Calculated properties

| Formula | Symmetry | System | Functional | Remark | Result |
|---|---|---|---|---|---|
| rhombohedral YOF | R-3m, rhombohedral | Si_{F} | DD-RSH-CAM | an unsure finite-size correction; the host's gap may be too wide | transition level above valence band (+5/+3) 4.88 eV; transition level below conduction band (+5/+3) 3.64 eV |
| an adatom of Au on free-standing monolayer WS2 (2H) under 4% biaxial tension | - | - | DFT-HSE06 | such values missed their lab check | transition level above valence band (+1/0) 0.34 eV; transition level below conduction band (+1/0) 1.04 eV; transition level relative to the vacuum level (+1/0) -5.55 eV |
| (Nb_WV_Se) pair in suspended monolayer 2H-WSe2 | - | - | dielectric-dependent range-separated hybrid r2SCAN | such values missed their lab check | transition level above valence band (0/-1) 0.84 eV; transition level below conduction band (0/-1) 1.74 eV; transition level relative to the vacuum level (0/-1) -4.93 eV |
| tungsten atom replacing zirconium in a free-standing 1T-ZrSe2 monolayer | - | - | r2SCAN+rVV10 with spin–orbit coupling | such values missed their lab check | transition level above valence band (+2/+1) -0.30 eV; transition level below conduction band (+2/+1) 0.99 eV; transition level relative to the vacuum level (+2/+1) -6.13 eV; transition level above valence band (+1/0) 0.01 eV; transition level below conduction band (+1/0) 0.68 eV; transition level relative to the vacuum level (+1/0) -5.82 eV |